{"formula": "CrF₆La", "sg": "Fm3̄m", "xc": "PET-OMat-S (machine-learned potential)", "remark": "without LO-TO splitting", "top zone-centre optical mode [cm^-1]": 586}
{"formula": "Zr2Ta3Si4", "sg": "P21/c", "xc": "MACE-MPA-0 (machine-learned potential)", "remark": "without LO-TO splitting", "top zone-centre optical mode [cm^-1]": 446}
{"formula": "AuBiCuIn", "sg": "P3m1", "xc": "PET-MAD-S 1.6 (machine-learned potential)", "remark": "without LO-TO splitting", "top zone-centre optical mode [cm^-1]": 187}
{"formula": "AsFrZn", "sg": "P6̄m2", "xc": "PET-MAD-S 1.6 (machine-learned potential)", "remark": "without LO-TO splitting", "top zone-centre optical mode [cm^-1]": 218}
{"formula": "AlAu₄Y₅", "sg": "P4/mmm", "xc": "PET-OMat-S (machine-learned potential)", "remark": "without LO-TO splitting", "top zone-centre optical mode [cm^-1]": 221}
{"formula": "AlAsGa₂Te₃", "sg": "Cm", "xc": "PET-OMat-S (machine-learned potential)", "remark": "without LO-TO splitting", "top zone-centre optical mode [cm^-1]": 341}
{"formula": "PtY₅Zn₄", "sg": "P4/mmm", "xc": "DFT-PBEsol", "remark": "without LO-TO splitting", "top zone-centre optical mode [cm^-1]": 183}
{"formula": "Al₄AsGaP₄", "sg": "Imm2", "xc": "DFT-PBEsol", "remark": "without LO-TO splitting", "top zone-centre optical mode [cm^-1]": 440}
{"formula": "AuBaGe₂", "sg": "Cmcm", "xc": "DFT-PBEsol", "remark": "without LO-TO splitting", "top zone-centre optical mode [cm^-1]": 201}
{"formula": "CrPt₅", "sg": "P4/mmm", "xc": "PET-OMat-S (machine-learned potential)", "remark": "without LO-TO splitting", "top zone-centre optical mode [cm^-1]": 259}
{"formula": "Co4PdNi", "sg": "P-6m2", "xc": "DFT-PBEsol", "remark": "without LO-TO splitting", "top zone-centre optical mode [cm^-1]": 315}
{"formula": "Zr4NiAg", "sg": "P4/mcc", "xc": "EAM (force field)", "remark": "without LO-TO splitting", "top zone-centre optical mode [cm^-1]": 252}
{"formula": "C₅TaTi₄", "sg": "I4/m", "xc": "PET-OMat-S (machine-learned potential)", "remark": "without LO-TO splitting", "top zone-centre optical mode [cm^-1]": 684}
{"formula": "Co₂FeNi₂", "sg": "I4mm", "xc": "DFT-r2SCAN", "remark": "without LO-TO splitting", "top zone-centre optical mode [cm^-1]": 302}
{"formula": "AlN₅Sc₂Y₂", "sg": "C2/m", "xc": "DFT-PBEsol", "remark": "without LO-TO splitting", "top zone-centre optical mode [cm^-1]": 614}
{"formula": "MgYAu2", "sg": "P4/mmm", "xc": "DFT-PBEsol", "remark": "without LO-TO splitting", "top zone-centre optical mode [cm^-1]": 238}